Calculated properties

Crystal & Space group & Method & Volume [A^3/atom] \\
\hline
ScNi$_{2}$Pd$_{2}$H$_{4}$ & C2/m & r²SCAN & 8.8 \\
WBeB & P$\bar{6}$m2 & PBEsol & 9.2 \\
ZrTi$_{2}$H$_{4}$ & Fd$\bar{3}$m & r²SCAN & 9.6 \\
PdBr$_{4}$Cl$_{2}$ & Immm & r²SCAN+rVV10 & 28.5 \\